(11-20) NaGeP surface (P63mc), 3.6-Å-thick slab by r2SCAN+rVV10 -> ionization potential (IP) 3.66 eV